Simulation summary

* BiAsAl2O6 in Pm: PBE enthalpy of mixing ΔH_mix from the R3m end members BiAlO3 and AsAlO3 11.60 meV per atom